Calculated properties

We ran optB88-vdW//PBE0-D3(BJ) on the gas-phase reaction WO2I → WOI + O (remark: not checked against measurements) and found that its reaction enthalpy at 298 K is 734.7 kJ/mol.

When an O atom (neighbours Ga at 1.88 Å (which has 4 O), Ga at 1.91 Å (4 O), Zn at 1.97 Å (3 O); 5.93 Å from the defect) at an O vacancy holding one H (charge 0; as H on metal; the missing O was bonded to 2 Ga and 2 Zn; nearest metals Zn at 1.8 Å, Zn at 2.2 Å, Ga at 2.7 Å, Ga at 3.1 Å and Ga at 3.4 Å) in non-crystalline In–Ga–Zn oxide with [In]:[Ga]:[Zn] = 1:3:6 is calculated with HSE06 on r2SCAN geometries (remark: not checked against measurements; a learned potential made the glass; this form is never the stable one in HSE06), the isotropic ¹⁷O hyperfine coupling is -94.0 MHz, the principal ¹⁷O hyperfine value (smallest in size) is -84.0 MHz, the principal ¹⁷O hyperfine value (middle in size) is -84.0 MHz and the principal ¹⁷O hyperfine value (largest in size) is -115 MHz.

We ran optB88-vdW//rev-vdW-DF2 on the reaction Ta(NH)Br* → TaBr* + NH* on N-terminated ε-TaN(10-11) (remark: the same calculation in rev-vdW-DF2 missed its lab check; the saddle has no imaginary mode on a rigid slab) and found that its activation barrier from the adsorbed reactant is 0.80 eV.

When the Na interstitial in rhombohedral LAO in R-3c (Δμi = 0 for all elements, relative to the elemental phases) is calculated with r2SCAN with HSE06 band edges (remark: a lower state may be missing; not checked against measurements), the formation energy with Fermi level in mid gap is 4.40 eV and the most stable charge with Fermi level in mid gap is 1 e.

We ran transition-state theory on rev-vdW-DF2//r2SCAN+rVV10 on the reaction C4H4N* + H2O → pyrrole + OH* at a full inhibitor layer of pyrrole (bound by pyrrole → C4H4N* + ½ H2; 4.0 per nm²) on bare Cu(111) surface (10 Pa gas pressure, 1.48 nm² cell) (remark: r2SCAN+rVV10 missed its lab check on layers' densities and losses; other bonds change too) and found that its Arrhenius activation energy of desorption of the gaseous product (250 °C) is 0.81 eV and its log10 of the rate constant of desorption of the gaseous product in s⁻¹ (250 °C) is 10.2.

When cyclo[CCHCHCHCH] adsorbed on Ni/Si-terminated NiSi(111) precovered with 13.0 Si per nm² (surface cell area 1.16 nm²) is calculated with optB88-vdW//rev-vdW-DF2 (remark: the same calculation in rev-vdW-DF2 missed its lab check on clean surfaces), the formation energy (against CH4(g) and H2(g)) is 5.40 eV and the change in adsorption energy from the clean surface (positive if weaker) is 0.18 eV.

We ran optB88-vdW//rev-vdW-DF2 on the reaction CHCCH* → CHC* + CH* on Rh(111) (remark: not checked against measurements) and found that its reaction energy (each species adsorbed separately) is 0.05 eV.

We ran ωB97M-V/SMD//B3LYP-D4 with 12 explicit outer waters on the aqueous species Si(H₂SiO₄)(OH)₃⁻ (tetrahedral, singlet, ligand bound by 1 O, protonated at O ×2; ligand, in any protonation state: silicate) and found that its total intrinsic atomic orbital charge on the outer waters is -0.09 e.

When LuRe2 in P63/mmc (r2SCAN structure) is calculated with HSE06 + Boltzmann transport with a constant relaxation time (remark: the same calculation in r2SCAN missed its lab check on Hall coefficients for a constant mean free path; the mean Hall coefficient's sign depends on the scattering that is assumed), the ordinary weak-field Hall coefficient at 295 K (negative if electron-like) (field along a) is -0.630 ×10⁻¹⁰ m³/C, the ordinary weak-field Hall coefficient at 295 K (negative if electron-like) (field along c) is 6.15 ×10⁻¹⁰ m³/C and the ordinary weak-field Hall coefficient at 295 K (negative if electron-like) (averaged over directions) is 1.63 ×10⁻¹⁰ m³/C.

When an O atom (bonded to 2 Ge at 1.75 Å with an angle of 120°; 5.1 Å into the amorphous GeO2 from the interface) in a stack of GeO₂ on (110)-oriented Ge is calculated with HSE06 hybrid DFT (remark: one small model of the interface), the intrinsic-atomic-orbital (IAO) charge of O (ground state) is -0.84 e.

We ran transition-state theory on r2SCAN+rVV10 on the reaction O-WCl4* + H2O → O-WCl3(OH)* + HCl (co-reactant's ligand exchange; following O-H* + WCl5 → O-WCl4* + HCl; the grafted W is bonded to one O and one OH of the surface) on α-cristobalite SiO2(101) with 4.9 single silanols per nm² (1.63 nm² cell) (remark: this method missed its lab check on barriers; the products lie above the transition state; the saddle may be that of another motion) and found that its log10 of the rate of crossing the barrier in s⁻¹ (from the gas at 1 Torr, per free site, 400 °C) is 4.5, its log10 of the rate constant of crossing the barrier in s⁻¹ (from the adsorbed state, 100 °C) is -0.4, its log10 of the rate constant of crossing the barrier in s⁻¹ (from the adsorbed state, 200 °C) is 2.5, its log10 of the rate constant of crossing the barrier in s⁻¹ (from the adsorbed state, 300 °C) is 4.3 and its log10 of the rate constant of crossing the barrier in s⁻¹ (from the adsorbed state, 400 °C) is 5.7.

When Al(C₂H₅)₂(CH₃O) surface species on an Al₃Ta(110) slab with aluminum termination is calculated with rev-vdW-DF2 (remark: some starts fell apart, so it may be short-lived), the zero-point energy change on adsorption is 0.01 eV, the net Bader charge on the adsorbate is -0.95 e, the work function change on adsorption (one adsorbate per 1.4 nm²) is -0.45 eV and the highest harmonic wavenumber of the adsorbate is 3005 cm-1.

When the Cu interstitial in B-niobium(V) oxide (at the chemical-potential limit giving the lowest formation energy, Δμ(Cu) = 0 eV (elemental reference)) is calculated with r2SCAN with HSE06 band edges + a hydrogenic model with r2SCAN's band mass (remark: a lower state may be missing; not checked against measurements), the formation energy with Fermi level at valence band top (charge 0) is 1.91 eV.

We ran PBEsol on HSE06 geometries on interstitial H (charge -1; 1.3 Å into the amorphous SiO2 from the interface; nearest its centre are H at 0.0 Å, Si at 1.4 Å and O at 2.2 Å) in a stack of monoclinic HfO2(001) on amorphous SiO2 (remark: atoms' shifts narrowly missed their lab check; one small model of the interface) and found that its initial-state O 1s binding-energy shift caused by the defect (one atom 2.6 Å from the defect's centre) is -0.36 eV, its initial-state Si 2p binding-energy shift caused by the defect (one atom 2.8 Å from the defect's centre) is -0.35 eV, its initial-state Si 2p binding-energy shift caused by the defect (one atom 3.1 Å from the defect's centre) is -0.98 eV, its initial-state Si 2p binding-energy shift caused by the defect (one atom 3.2 Å from the defect's centre) is -0.16 eV, its initial-state O 1s binding-energy shift caused by the defect (one atom 3.2 Å from the defect's centre) is -0.59 eV and its initial-state Hf 4f binding-energy shift caused by the defect (one atom 3.2 Å from the defect's centre) is -0.21 eV.

We ran DFT (PBEsol) on substitutional Nb on the Mo site in α-molybdenum disilicide (remark: not checked against measurements) and found that its relaxation volume is 3.1 Å³, its slope of the formation energy with tensile biaxial strain in the (001) plane is -30 meV/% and its slope of the formation energy with tensile strain under uniaxial stress along [100] is -11 meV/%.

When the reaction vtms* → Si(CH3)3* + CH2CH* on Al-terminated θ-CuAl2(001) (vtms: vinyltrimethylsilane, SiC5H12) is calculated with r2SCAN+rVV10//rev-vdW-DF2 (remark: not checked against measurements), the reaction energy (each species adsorbed separately) is 0.11 eV.

When MoO₂Cl₂ adsorbed on the Mo(321) surface precovered with 7.2 × 10^14 CH₃/cm² (surface cell area 1.11 nm²) is calculated with rev-vdW-DF2 (remark: the layer rearranges into a higher form than its reference, and a lower one may exist; the search may have missed a lower arrangement of the layer), the shortest bond from adsorbate Mo to surface Mo is 2.58 Å, the shortest bond from adsorbate Cl to surface Mo is 2.55 Å, the shortest bond from adsorbate O to surface Mo is 1.99 Å, the Mo-Cl bond length within the adsorbate is 2.42 Å and the longest Mo-O bond length within the adsorbate is 2.06 Å.

When the aqueous conversion of [Co(OH)3(H2O)3] (octahedral, singlet) to [Co(OH)3(H2O)] (tetrahedral, quintet) (equation balanced using liquid H2O) is calculated with ωB97M-V/SMD//B3LYP-D4 with no outer waters (remark: not checked against measurements), the standard Gibbs energy change at 25 °C is -4.6 kJ/mol.

We ran r2SCAN with a full core hole on the mean spectrum of 8 random O atoms in indium gallium oxide (amorphous, 1 In per 1 Ga) (melt-quench model no. 1, without defects, 1 eV smearing, energy calibration from the experimental ZnO peak position) (remark: such values missed their lab check; a learned potential made the glass) and found that its onset of the O K-edge absorption (where the cross-section reaches 0.25 Mb) is 531.62 eV, its centroid of the O K-edge absorption (over 528 to 548 eV) is 538.56 eV, its peak energy of the O K-edge absorption (1st of 2 peaks) is 534.5 eV and its peak energy of the O K-edge absorption (2nd of 2 peaks) is 538.3 eV.

We ran r2SCAN+rVV10 on pseudomorphic W on Pt(111) (1 monolayer) (remark: the slab's magnetism may be an artefact) and found that its work function is 5.66 eV, its shortest distance from the first layer to substrate Pt is 2.67 Å, its Bader charge per atom of the first layer is 0.41 e, its magnitude of the top layer's Hirshfeld spin moment per atom is 0.00 μB and its top layer's d-band centre relative to the Fermi level is -0.05 eV.

We ran PBEsol on r2SCAN geometries on vacancy-mediated Mo diffusion in TiSi₂ (titanium disilicide) in Fddd (substituting for Ti, as a complex with a vacant Ti site, axes ordered a < b < c) (remark: not checked against measurements; activation energies built on it missed their lab check) and found that its migration barrier (in all three dimensions) is 5.21 eV and its top of the highest hop in which the guest moves (above the lowest guest-vacancy pair) is 5.21 eV.

When antipolar orthorhombic Pbca ZrO₂ with a samarium cation fraction of 18.8% and a compensating oxygen-vacancy concentration of 4.69% of O sites (fully relaxed, single Zr₂₆Sm₆O₆₁ SQS) is calculated with DFT (PBEsol) (remark: not checked against measurements; a more distorted form of the stress-free antipolar phase is lower; 4f levels left out), the theoretical band gap (counting any defect levels) is 3.53 eV.

We ran PBE0-D3(BJ)//ωB97X-D3(BJ) on the gas-phase dissociative ionization e⁻ + SiCl2Br2 → SiCl2Br⁺ + Br + 2 e⁻ (remark: not checked against measurements) and found that its thermochemical threshold energy at 0 K is 11.63 eV.

When gaseous ReH (name: rhenium monohydride) is calculated with PBE0-D3(BJ)//ωB97X-D3(BJ) (remark: not checked against measurements; includes a large, rough spin-orbit shift), the anion vertical detachment energy is 0.68 eV.